Formula  System  Method  Remark  Proton diffusivity relative to that of the deuteron at 100 °C  Proton diffusivity relative to that of the deuteron at 200 °C  Proton diffusivity relative to that of the deuteron at 300 °C  Proton diffusivity relative to that of the deuteron at 400 °C
interstitial H in amorphous In-W-Zn oxide (In:W:Zn = 3:1:2)  155-atom sample no. 6  r2SCAN + transition-state theory  a learned potential made the glass; not checked against measurements  1.4  1.4  1.4  1.4